First-principles data

r²SCAN run on AlAs (F-43m) with C on 3.12% of the As sites (6.8×10²⁰ cm⁻³), periodic array of neutral dopants, at the undoped r2SCAN lattice, no spin-orbit coupling (remark: the same calculation in HSE06 missed its lab check) finished: theoretical change in Eg with doping (host-like valence edge to host-like conduction edge) = -0.031 eV
HSE06 on r²SCAN geometries run on rutile GeO2 (P42/mnm) containing 1.5×10²¹ cm⁻³ substitutional Sn on Ge sites (4.17% site fraction), neutral dopants arranged periodically, fixed undoped r2SCAN cell, without spin-orbit interaction (remark: this method missed its lab check) finished: theoretical change in Eg with doping (host-like valence edge to host-like conduction edge) = 0.097 eV
LAK on r²SCAN geometries run on InSb (F-43m) with Si on 6.25% of the Sb sites (9.0×10²⁰ cm⁻³), periodic array of neutral dopants, at the undoped r2SCAN+rVV10 lattice, no spin-orbit coupling (remark: the same calculation in HSE06 missed its lab check) finished: theoretical change in Eg with doping (host-like valence edge to host-like conduction edge) = 0.000 eV
TASK on r²SCAN geometries run on silicon-doped GaSb (F-43m) with a dopant concentration of 2.7×10²⁰ atoms/cm³ (1.56% of the antimony replaced), neutral dopants in a periodic supercell, lattice constants fixed at the undoped r2SCAN+rVV10 values, without SOC (remark: the same calculation in HSE06 missed its lab check) finished: theoretical change in Eg with doping (host-like valence edge to host-like conduction edge) = -0.008 eV